{"formula": "YTe2", "sg": "Immm", "xc": "r²SCAN+rVV10", "density ρ [g cm⁻³]": 6.27, "energy above the convex hull of competing phases [meV/atom]": 21, "atomization energy per atom [eV atom⁻¹]": 4.51, "Fermi-level density of states [per eV per atom]": 0.31}
{"formula": "HgAs2", "sg": "Pna21", "case": "temperature: 900, bands: hse06, carriers: electrons, doping: 19", "xc": "strained cells' stresses (r²SCAN)", "longitudinal modulus used as AMSET input [GPa]": 73}
{"formula": "Ga2GeTe", "sg": "Pmn21", "xc": "HSE", "calculated bandgap [eV]": 0.5}
{"formula": "(11-20)-oriented GeAs surface", "sg": "R3m", "xc": "r²SCAN", "surface formation energy [J m-2]": 1.1}
{"formula": "Ni(NO3)2", "sg": "Pa-3", "xc": "r²SCAN+U", "density ρ [g cm⁻³]": 2.98, "energy above the convex hull of competing phases [meV/atom]": -135}
{"formula": "Zn8Se7S", "sg": "F-43m", "xc": "a calculation of effective masses (r²SCAN on HSE06's structure, without spin-orbit coupling)", "splitting between the top two valence bands at the VBM [eV]": 0.00}
{"formula": "B2 MoW", "xc": "r²SCAN", "width of the photon-energy interval showing hyperbolic behaviour [eV]": 0.00, "C*": 1, "L*": 79, "a* (CIE 1976 L*a*b*)": 1, "CIELAB b*": -1, "minimum plasma energy over polarizations [eV]": 7.17}
{"formula": "CuAs2Te2", "sg": "R-3m", "xc": "rev-vdW-DF2", "formation energy [eV atom⁻¹]": 0.1}
{"formula": "Al3SiP2ON7", "sg": "Pm", "xc": "r²SCAN", "ion-clamped dielectric constant (r²SCAN)": 3.83}
{"formula": "(101)-oriented LuLiO2 surface", "sg": "I41/amd", "xc": "r²SCAN", "surface formation energy [J m-2]": 1.0}
{"formula": "(100)-oriented Pb5Ca surface", "sg": "P4/mmm", "xc": "r²SCAN", "surface formation energy [J m-2]": 0.4}
{"formula": "W2BaLi2O8", "sg": "P21/c", "xc": "r²SCAN", "shear elastic modulus [GPa]": 11, "E-modulus [GPa]": 28}
{"formula": "TbYSe2", "sg": "R-3m", "case": "(10-14) surface", "xc": "r²SCAN", "surface formation energy [J m-2]": 0.5}
{"formula": "NiSmC2", "sg": "Amm2", "xc": "phonons alone in r²SCAN, at 300 K", "r2SCAN electron mean free path at 300 K [nm]": 3.8}
{"formula": "AlZn2CsTe4", "sg": "P2/c", "xc": "HSEsol", "formation energy [eV atom⁻¹]": -0.7}
{"formula": "V2TiC3", "sg": "C2/m", "case": "spin-orbit: if heavy", "xc": "r²SCAN", "electron-phonon-coupling-weighted log-average phonon energy [meV]": 32.8, "clean-limit London penetration depth (r2SCAN, with any spin-orbit correction) [nm]": 57, "clean-limit coherence length (r2SCAN, with any SOC correction) [nm]": 34, "relative spread of the superconducting gap over the Fermi surface (r2SCAN, with any SOC correction) [%]": 55, "λep⟨(ħω)²⟩ in r²SCAN, including any correction for spin–orbit coupling [meV²]": 1362}
{"formula": "GaSiCN", "sg": "P3m1", "case": "temperature: 300", "xc": "r²SCAN", "lattice thermal conductivity along the most conductive direction at 300 K (BTE, r2SCAN) [W/m·K]": 221.09, "mean κ_lat at 300 K with no phonon–isotope scattering (r2SCAN phonon BTE) [W/m·K]": 223.45, "fractional four-phonon contribution to the inverse lifetime of heat-carrying phonons at 300 K from Boltzmann transport theory at the r2SCAN level [%]": 2.3, "cutoff MFP giving half of the total lattice thermal conductivity at 300 K by the BTE with the r2SCAN meta-GGA [nm]": 887.0, "a-axis lattice thermal conductivity at 300 K (r2SCAN, phonon BTE) [W/m·K]": 221.09, "κph(300 K) parallel to b from the Peierls–Boltzmann equation at the r²SCAN level [W/m·K]": 221.09}
{"formula": "V9CN8", "sg": "P-6m2", "case": "spin-orbit: if heavy", "xc": "r²SCAN", "300 K resistivity of 8-nm-wide square nanowires from r2SCAN, corrected for spin-orbit interaction where applicable [micro-ohm cm]": 46.3}
{"formula": "Cu3LiS8", "sg": "R-3", "xc": "r²SCAN", "density ρ [g cm⁻³]": 3.82, "energy above the convex hull of competing phases [meV/atom]": 32, "atomization energy per atom [eV atom⁻¹]": 3.36, "Fermi-level density of states [per eV per atom]": 0.54}
{"formula": "(110)-oriented PbCs2Ge surface", "sg": "I41cd", "xc": "r²SCAN", "surface formation energy [J m-2]": 0.2}
{"formula": "WMo2O6", "sg": "P321", "xc": "r²SCAN+U", "net spin moment [μB/atom]": 0.7}
{"formula": "CuGeSi3As3", "sg": "R3m", "xc": "r²SCAN", "volume per atom [A^3/atom]": 21}
{"formula": "Fe5CoB2", "sg": "I-4m2", "xc": "r²SCAN", "formation energy [eV atom⁻¹]": -0.2}
{"formula": "BeCdZn2P4", "sg": "Pc", "xc": "r²SCAN", "volume per atom [A^3/atom]": 17}